Simulation summary

crystal	case	functional	remark	result
non-crystalline SiO2 carrying 4.1 OH per nm² of surface	surface O atom (bonded to Si, and to Al of the adsorbate; level with the adsorbate-free surface's top heavy atom; one of 2 alike) beside the adsorbed product of the step O-H* + O-AlEt2* → (O)2AlEt* + C2H6 (earlier: AlEt3 monomer binds at O-H and loses Et as C2H6), at a coverage of 0.69/nm²	r²SCAN ΔSCF on r²SCAN+rVV10 geometries	its lab check passed, but had no case like this; one small patch, and a learned potential made the glass; the surface is metastable, as it has a lower form; the product may have lower forms	EB(O 1s) (adsorbate-free surface E_vac = 0, calibrated to one experimental line) 537.64 eV; O 1s binding energy shift relative to the substrate peak -0.56 eV; O 1s core-level shift excluding final-state screening, relative to the same line of the substrate -0.65 eV; final-state contribution to the O 1s core-level shift relative to the substrate peak 0.09 eV
hydroxylated (-111) surface of monoclinic HfO2 with 2.3 terminal and 2.3 bridging OH groups per nm²	surface O atom (bonded to H and Hf, and to Ru of the adsorbate; 0.1 Å above the adsorbate-free surface's top heavy atom) beside the adsorbed product of the step O-H* + Ru(EtCp)(dmpd) → O-Ru(EtCp)* + Hdmpd (dmpd = 2,4-dimethylpentadienyl), at a coverage of 0.76/nm²	HSE06 ΔSCF on r²SCAN+rVV10 geometries	its lab check passed, but had no case like this; the product may have lower forms	EB(O 1s) (adsorbate-free surface E_vac = 0, calibrated to one experimental line) 536.48 eV; O 1s binding energy shift relative to the substrate peak 1.28 eV
non-crystalline Al2O3 carrying 7.2 OH per nm² of surface	surface O atom (bonded to 3 Al, and to Ti of the adsorbate; 2.2 Å below the adsorbate-free surface's top heavy atom) beside intact adsorbed Ti(OMe)4, at a coverage of 0.90/nm²	r²SCAN ΔSCF on r²SCAN+rVV10 geometries	its lab check passed, but had no case like this; one small patch, and a learned potential made the glass; the surface is metastable, as it has a lower form	EB(O 1s) (adsorbate-free surface E_vac = 0, calibrated to one experimental line) 536.77 eV; O 1s binding energy shift relative to the substrate peak 0.74 eV; O 1s core-level shift excluding final-state screening, relative to the same line of the substrate 0.95 eV; final-state contribution to the O 1s core-level shift relative to the substrate peak -0.21 eV